compound; space group; theory; average volume per atom [Å³/atom]
LaCuAl; C2/m; r2SCAN; 22.0